monoclinic ordered Sr0.25Ca0.75Se2 (space group P2) by SCAN (remark: doubtful: it includes the strain energy of another functional's geometry) -> ΔH_mix relative to SrSe2 (C2/c) and CaSe2 (C2/c) 4.127 meV per atom